Computed values

polar o-ZrO2 with 6.25% of the cations replaced by Nd and 1.56% of the O sites left vacant as compensation, (001) layer under equibiaxial strain of +2%, one Zr30Nd2O63 special quasi-random cell, domain-wall-free polarization reversal through the tetragonal phase; r²SCAN+rVV10 (remark: the tetragonal structure is distorted); mean anion displacement relative to the cations 0.469 angstrom; effective charge of an anion over its travel -1.88 e
CoSi2 [Fm-3m], solute Cr atoms, rich limits from the elemental reference phases or the onset of spontaneous vacancy formation, neglecting secondary compound phases; RPBE on r²SCAN geometries (remark: the same calculation in r2SCAN missed its lab check; this route is in doubt); equilibrium E_a for Co-vacancy-assisted diffusion from the ground-state site, Co-rich 6.07 eV; equilibrium activation energy for diffusion by the Co vacancy mechanism, relative to its most stable site (Si-rich limit) 3.59 eV
gaseous ZnEt2(OMe2), name: (dimethyl ether)diethylzinc; binary-encounter-Bethe (BEB) theory on G0W0 levels//ωB97X-D3(BJ) (remark: not checked against measurements); total electron ionization cross section at 70 eV 23.6 Å²; total electron ionization cross section at 100 eV 23.3 Å²; total electron ionization cross section at 200 eV 19.1 Å²; total electron ionization cross section at 500 eV 11.6 Å²; total electron ionization cross section at 1000 eV 7.23 Å²
BH2I adsorbed on the Mo(111) surface; rev-vdW-DF2 (remark: some starts fell apart, so it may be short-lived); ΔE_ZPE upon adsorption 0.02 eV; net atoms-in-molecules (AIM) charge of the adsorbate -0.08 e; ΔΦ upon adsorption (1 adsorbate per 1.2 nm²) -0.24 eV; largest harmonic frequency of the adsorbed species 2697 cm-1
Si2H6 adsorbed on Si-terminated MnP-structured RhSi(011) (b < a < c) precovered with 12.6 Si nm⁻², simulation cell of 1.58 nm² in the surface plane; RPBE//rev-vdW-DF2 (remark: the same calculation in rev-vdW-DF2 missed its lab check on clean surfaces; the search may have missed a lower arrangement of the layer); adsorption energy, with more negative values meaning stronger binding 0.23 eV
non-crystalline ZnSnO3, reaction Sn-O + H2O → Sn-OH + H-O of one molecule with one Sn-O bond, site: one bond selected for low TS energy, length: 2.02 Å, attacked Sn neighbours: 5 O, leaving O neighbours: 1 Zn + 2 Sn, angles to the bond at O: 117°, 141°; r²SCAN+rVV10 (remark: barely checked against measurements; a learned potential made the glass; other bonds change too; probably about 0.2 eV too low, to judge by coupled cluster on molecules; the search is unsure in glasses with a metal; includes the molecule's move from another atom, where it may react more easily); ΔE‡ relative to the molecule's lowest minimum beside the bond 0.44 eV
4H-SiC, Mo on the Si site (MoSi), 4H polytype, charge +1, spin 1/2, on the quasi-cubic site of Si, about Cs symmetry, nucleus: C with 3 Si at 1.89 to 1.91 Å and 1 Mo at 2.01 Å, 2.01 Å from the atom with the most spin; r²SCAN on HSE06 geometries (remark: in a test radical the isotropic part was over 25% off the all-electron value); isotropic ¹³C hyperfine coupling constant -11.3 MHz; axial component b of the carbon-13 hyperfine tensor (A∥ = a + 2b) 1.86 MHz
a-InGaO (In:Ga = 1:2), O atom (neighbours Ga at 1.84 Å (which has 5 O), Ga at 1.93 Å (5 O), Ga at 2.07 Å (5 O)), non-defective cell, melt-quench realization 1, spectrum broadened by 1 eV, photon energies calibrated using the experimental ZnO peak; r²SCAN with half a core hole (remark: such values missed their lab check; a learned potential made the glass); X-ray absorption onset E_onset at the O K edge (0.25 Mb criterion) 532.56 eV; centre of gravity of the oxygen K-edge X-ray absorption spectrum over 528–548 eV 539.21 eV; photon energy of the 1st of 2 absorption maxima at the oxygen K edge 537.3 eV; energy position of oxygen K-edge XANES peak 2 of 2 544.8 eV
the aqueous cleavage of the Si-N bond of Si(OSiH3)2(NH2)-NHSiH3 (a cluster model of silicon oxynitride) by HF with H3PO4, 3 further explicit waters, etchant at 1 mol/L, its parts already together, associative path; B3LYP-D4/C-PCM (remark: this method missed its lab check; probably overstates the barrier, as another protonated group would leave first; ωB97M-V's Si-N barriers are far below those from measured etch rates); ΔG(lower → upper point) at T = 25 °C using the barrier-determining pair from ωB97M-V 60.3 kJ/mol
elementary step Al(N(CH3)2)F* → AlF* + N(CH3)2* on Al-terminated D0_23 ZrAl3(110); r²SCAN+rVV10//rev-vdW-DF2 (remark: this method puts whole depositions too far uphill); ΔE_rxn (species adsorbed separately) 0.10 eV
a-Si3N4 surface model with 4.3 NH2 sites and 4.3 NH sites per nm², etch step (*N)SiF3 + HF(g) → *NH + SiF4(g) (HF breaking the last Si-N back bond; once the site has reacted with 2 HF), at the Si atom initially coordinated to three F at 1.58, 1.58 and 1.58 Å and one N at 1.67 Å, breaking the 1.67 Å bond, 1.16 nm² supercell; transition-state theory on HSE06-D3(BJ)//r²SCAN+rVV10 (remark: r2SCAN+rVV10 missed its lab check on barriers; a higher saddle may lie on the way; its edge-sharing tetrahedra may be unusually reactive; one patch of a glass that a learned potential made; one site of one small amorphous model; the surface is metastable, as it has a lower form); log₁₀[r(1 Torr, 250 °C)/s⁻¹] for reaction from the gas phase (r per free site) -3.8; log₁₀[r(1 Torr, 600 °C)/s⁻¹] for reaction from the gas phase (r per free site) -1.3; common logarithm of the rate coefficient in s⁻¹ for crossing the barrier from the adsorbed state at 25 °C -10.8; common logarithm of the rate coefficient in s⁻¹ for crossing the barrier from the adsorbed state at 250 °C -0.7; common logarithm of the rate coefficient in s⁻¹ for crossing the barrier from the adsorbed state at 600 °C 4.6
amorphous 1:4:1 indium-gallium-zinc oxide, O atom (bonded to 3 Ga and 1 Zn; to 2 Ga and 1 Zn without the defect; 3.26 Å from the defect) at an O vacancy holding two H (charge +2; as one H on metal and a hydroxyl; the missing O was bonded to 2 Ga and 1 Zn; nearest metals Ga at 1.8 Å, Ga at 1.9 Å, Zn at 2.6 Å, Ga at 2.9 Å and Ga at 3.7 Å); r²SCAN (remark: such values missed their lab check; a learned potential made the glass); oxygen-17 quadrupolar coupling C_Q 2.34 MHz; asymmetry η_Q of the quadrupole coupling tensor 0.69
H3PO4-assisted hydrolysis of the Si–N bond of SiF2-NH in the SiF2NH(SiH2NH)3 ring (a silicon nitride cluster model) in aqueous solution, 3 additional explicit water molecules, 1 M etchant, associative mechanism; r²SCAN-D4/SMD//B3LYP-D4 (remark: this method missed its lab check); relative Gibbs energy of intermediate 3 (adduct, 25 °C, separated reactants = 0) 9.3 kJ/mol; Gibbs free energy of the fourth transition state (H transfer) relative to the separated reactants at 25 °C 18.8 kJ/mol; ΔG of adduct intermediate IM4 with respect to the separate reactants at 25 °C -20.3 kJ/mol; relative free energy ΔG of the adduct IM5 at 25 °C (separated reactants taken as zero) -36.3 kJ/mol; relative Gibbs energy of adduct IM6 at 25 °C (separated reactants = 0) 11.8 kJ/mol; TS7 Gibbs energy relative to the reactant asymptote, Si-O bond rupture, 25 °C 39.7 kJ/mol
amorphous 5:1:6 indium-gallium-zinc oxide, O atom (of those within 4 Å) whose 1s level changes most at an O vacancy (charge +2); r²SCAN with a full core hole (remark: such values missed their lab check; a learned potential made the glass; some sites aren't minima in HSE06; some sites include a lasting rearrangement of the glass); O K-edge XAS centroid (528–548 eV, 1 eV broadening, calibrated to the measured ZnO peak), averaged over the 3 sites bonded to 2 In and 1 Zn 538.41 eV; centre of gravity of the oxygen K-edge absorption spectrum over 528–548 eV, with 1 eV broadening and calibration to the measured peak of ZnO, averaged across the 3 sites with 4 In as bonded neighbours 537.99 eV; center of gravity of the O K-edge absorption from 528 to 548 eV (mean of the 5 sites coordinated to 1 In, 1 Ga and 2 Zn, with 1 eV broadening, energy scale calibrated to the measured ZnO peak) 538.46 eV; O K-edge XAS centroid (528–548 eV, 1 eV broadening, calibrated to the measured ZnO peak), averaged over the 5 sites bonded to 1 In and 3 Zn 538.52 eV; shift in the O K-edge absorption threshold from that of the same atom with no defect, average of 28 sites -0.33 eV; edge-onset shift ΔE in the O K-edge absorption spectrum versus the same atom in the defect-free host, lowest of 28 sites -1.15 eV
baddeleyite-type HfO2, Ti-O pair (Ti_{Hf}–O_{i}), charge -1, spin 1/2, about C1 symmetry, nucleus: O with 3 Hf at 2.05 to 2.10 Å, 4.43 Å from the atom with the most spin; PBEsol on HSE06 geometries (remark: this charge is never the stable one; the sign means little, as η is near 1); eQV_zz/h at the ¹⁷O nucleus -0.62 MHz
reaction 2 Ru(Me-amd)2(CO)2(g) + 6 SiH3Cl(g) → Ru2Si3(s) + 4 CH3NCCH2(g) + 3 SiCl2(g) + 4 HCN(g) + 4 CO(g) + 15 H2(g), Me-amd: N,N'-dimethylacetamidinate; r²SCAN+rVV10//rev-vdW-DF2 (remark: this method missed its lab check, putting depositions too far uphill); ΔE_el for the reaction 20.87 eV; Δ_rG at 200 °C, p_i = 1 bar for every gas 3.90 eV; Δ_rG at 300 °C, p_i = 1 bar for every gas 0.91 eV; Δ_rG at 400 °C, p_i = 1 bar for every gas -2.10 eV
gas-phase dissociative electron attachment e⁻ + W(CO)4(NMe3) → W(CO)4⁻ + NMe3; ωB97M-V//ωB97X-D3(BJ) (remark: not checked against measurements); thermochemical reaction threshold ΔE(0 K) -0.13 eV
organosilica glass (SiCOH) with equimolar CH3 and Si (model composition Si22C22O33H66), reaction Si-CH3 + H2S → Si-SH + CH4 of one molecule with one Si-CH3 bond, product state for one representative 1.85 Å Si–C bond, attacked Si initially coordinated by 3 O and 1 C, leaving C by 3 H and 1 Si at 110°, 111° and 112° to that bond; r²SCAN+rVV10 (remark: the glass is a bond-switching model); Bader charge on the attacked Si atom 3.14 e; net atomic charge of the molecule's S from Bader analysis -0.69 e
otherwise hydrogen-terminated Ge(110) surface, band of the bend of GeH bonded to three Ge (2 modes per cell) beside the reacting site before the step SiH4(g) → SiH3* + H* (at two bonded surface atoms (bare Ge and bare Ge)), lateral cell size 1.4 nm²; rev-vdW-DF2 (remark: not checked against measurements); IR band intensity per simulation cell (electric field along the surface normal) 1.6 km/mol
α-cristobalite SiO2(101) bearing 4.9 single silanol groups per nm², one impact of a neutral 50 eV Ar atom, incident at 0° to the surface normal, trajectory 0.60 Å from H (height 0.1 Å above the top) and 1.31 Å from O (depth 0.3 Å below the top), 0 K slab, snapshot at peak projectile force; r²SCAN molecular dynamics (remark: the slab is thin for this impact; one trajectory, not a mean); projectile position along the inward surface normal, with the highest host atom as zero 4.85 angstrom
protolytic elimination of C2H6 from AlH(C2H5)2 + H2 to form AlH2(C2H5) in the gas phase; ωB97M-V//ωB97X-D3(BJ) (remark: this method missed its lab check on activation energies); activation enthalpy ΔH‡ at 298 K for the singlet pathway from isolated reactants 103.0 kJ/mol
Cu2Al3 [P-3m1], Cl at a vacancy of Cu near Cu on Al's site, replacing one 1a Al atom; r²SCAN (remark: not checked against measurements); formation energy relative to that of off-center Cl on Al's site, at the 1a Al site -0.35 eV
wurtzite (B4) ZnO with a bare (10-10) surface, surface Zn atom (bonded to 3 O, and to O of the adsorbate; 0.1 Å above the adsorbate-free surface's top heavy atom) beside intact adsorbed HCOOH, adsorbate coverage of 0.75 per nm²; r²SCAN+rVV10 (remark: at best metastable, as a reacted form is lower); Zn-O bond length (min) 1.89 angstrom; d_max(Zn–O) 2.04 angstrom; Zn(surface)-O(adsorbate) bond distance 1.97 angstrom
amorphous 1:1:2 indium-gallium-zinc oxide, O vacancy holding one H (charge 0; as H on metal; the missing O was bonded to 1 In, 1 Ga and 2 Zn; nearest metals In at 1.6 Å, Zn at 2.3 Å, Zn at 2.4 Å, Ga at 2.4 Å and Ga at 3.5 Å); HSE (remark: not checked against measurements; a learned potential made the glass); excess energy over the mean of the next higher and next lower charge states (positive means never the ground state) 0.91 eV
α-Ga2O3 (R-3c) with Ti on 1.56% of the Ga sites (6.5×10²⁰ cm⁻³), periodic array of neutral dopants, at the undoped r2SCAN lattice, site symmetry 1, no spin-orbit coupling; r²SCAN (remark: not checked against measurements; another form is close in energy, and other methods may prefer it; dopant states pin the Fermi level, so the carrier count is an estimate); centroid of the second-lowest minority-spin Ti d band in the conduction band, measured from the valence band maximum 6.37 eV; E_bottom of the second-lowest minority-spin Ti d level in the CB measured from the VBM 6.29 eV; E_top − E_VBM of the second-lowest minority-spin Ti d-derived level in the conduction band 6.41 eV; fractional occupancy of the second-lowest Ti d-derived level in the conduction band, minority spin 0.0 %; fraction on Ti of the second-lowest minority-spin Ti d level in the conduction band 53 %
hydroxylated (010) surface of β-Ga2O3 with terminal and bridging OH densities of 5.8 and 5.8 nm⁻², respectively, reaction O-H* + Ga(acac)3 → O-Ga(acac)2* + Hacac (first ligand exchange), 1.37 nm² slab cell; ωB97M-V//r²SCAN+rVV10 (remark: not checked against measurements; a bond of the adsorbed molecule has already changed; that state lies past the path's highest saddle); reactant adsorption energy (negative if bound) -1.47 eV
gaseous TaF4(NiPr2)⁻, doublet, anion of: (diisopropylamido)tetrafluorotantalum; ωB97X-D3(BJ); zero-point vibrational energy (ZPVE) 5.529 eV
Si(111) slab with F surface coverage of 19.5 atoms per square nanometre, built from the bare (2×2) surface with adatoms and rest atoms, reaction 1/2 F2(g) → F(surface), lateral cell area of 1.53 nm²; rev-vdW-DF2//r²SCAN+rVV10 (remark: r2SCAN+rVV10 missed its lab check on metals; a rebuilt layer, which a real surface needn't reach); avg. reaction energy, zero to current coverage -4.16 eV; incremental reaction energy, averaged from 15.6 per nm² up to this coverage -3.98 eV
RuTi [Pm-3m], O at a vacancy trap on the Ti sublattice; r²SCAN (remark: not checked against measurements); base-10 logarithm of the number of vacancies per host atom needed to bind half of the oxygen atoms at 100 °C -17.7; base-10 logarithm of the number of vacancies per host atom needed to bind half of the oxygen atoms at 400 °C -10.2; base-10 logarithm of the number of vacancies per host atom needed to bind half of the oxygen atoms at 800 °C -6.8
freestanding (001)-oriented monoclinic HfO2 (P21/c) thin film with a thickness of 6 cation layers, 2×1, no adsorbates, 1 Be_Hf + 1 V_O / 53 Å², dopants in the outermost cation layer; r²SCAN+rVV10 (remark: not checked against measurements; the k-mesh can miss a band edge); ionization energy of the surface near the dopants 7.11 eV; ionization energy at the surface far from the dopants 7.30 eV; electron affinity (EA) at the face closest to the dopants 3.02 eV; far-side electron affinity 3.22 eV; calculated band gap (counting any surface states) 4.08 eV
bond scission in IrCl(CO)3* to give IrCl(CO)2* and CO* on Ir(111) with a pre-existing NH adlayer of density 5.8 nm⁻², simulation cell of 1.03 nm² in the surface plane; harmonic transition-state theory on rev-vdW-DF2 (remark: this method missed its lab check on clean surfaces' barriers; a bond is so stretched that an adsorbate may be little more than its pieces; the layer rearranges into a higher form than its reference, and a lower one may exist; may be too fast, as any rise to the separated fragments isn't counted); log10 of the forward rate constant in s⁻¹ at 200 °C 8.8; log10 of the forward rate constant in s⁻¹ at 300 °C 9.3; log10 of the forward rate constant in s⁻¹ at 400 °C 9.7
t-ZrO2 (112) slab in vacuum (P42/nmc, 8 cation layers), 1 adsorbed H2O per face per 37 Å² surface unit cell, indices based on a 3.6 × 3.6 × 5.2 Å unit cell; one-shot HSE06 on r²SCAN+rVV10 orbitals and geometries (remark: not checked against measurements; the bare film is only metastable; it may have no barrier to the lower form; sensitive to the arrangement of H; only metastable); IE shift vs. bare film (from bulk E_v, avg. of both faces) 0.57 eV